near-interfacial V_O defect containing 2 added H atoms, m-HfO2(001) on a-SiO2, distance from interface 1 into the amorphous SiO2: 6.2 Å | r²SCAN (remark: one site in one model; a metastable level in HSE06; the passivant doesn't stay bonded at the defect; includes a wider rearrangement of the stack; an unsure charge correction; its depth differs with its charge; the same calculation in HSE06 missed its lab check) | transition level above valence band of monoclinic HfO2 (+4/+2): 3.12 eV